Computed values

When an O atom (bonded to 3 In and 1 Zn; 3.05 Å from the defect) at an O vacancy holding one H (charge -1; as H on metal; the missing O was bonded to 2 In and 1 Zn; nearest metals In at 1.8 Å, In at 1.8 Å, Zn at 2.0 Å, Ga at 3.0 Å and Ga at 3.4 Å) in amorphous InGaZnO4 generated with a cooling rate of 3 K/ps is calculated with LAK on r2SCAN geometries (remark: such values missed their lab check; a learned potential made the glass; metals trap two of the electrons, and in HSE06 such forms are almost never as stable as charge +1), the ¹⁷O quadrupolar coupling constant C_Q is -2.07 MHz.